In5Se5Cl (P21/m) was studied in HSE, where its calculated least direct gap equals 1.47 eV.
Within HSE, CaSc2Te4 (#12) is found to have a calculated least direct gap of 1.52 eV and a calculated band gap with spin-orbit coupling of 1.05 eV.
Cs2P3 (#69) was studied in HSEsol, where its calculated least direct gap equals 1.38 eV, its calculated band gap with spin-orbit coupling equals 1.38 eV, its density equals 3.43 g/cm³ and its energy above competing phases equals -40 meV/atom.
Within HSE, Cu2HgS3SeSi (#8) is found to have a calculated least direct gap of 1.40 eV.